crystal, symmetry, system, theory, result
HfAuCu4, F-43m, "neutral Au vacancy, 24-atom cell", r2SCAN-L, electronic DOS in a window of about ±0.4 eV centered on the Fermi energy 0.455 states/eV per atom
intermetallic Cs2K3CuBi2, R3m, -, PBEsol, formation energy from the elements -0.31 eV per atom
Cs2LaLuS4 (cesium lanthanum lutetium sulfide), P-3m1, "neutral H interstitial (H_i), 32-atom supercell", RS-DDH, computed maximum bandgap in the neighbourhood of the Fermi energy 1.528 eV; computed HOMO-LUMO gap 1.146 eV; M_tot per cell 1 μB; largest local spin magnetic moment μ_spin 0.154 μB
Zn4HfSnO8, P2/m, "neutral H interstitial, 28-atom cell", HSE06, computed maximum bandgap in the neighbourhood of the Fermi energy 3.228 eV; computed HOMO-LUMO gap 0.000 eV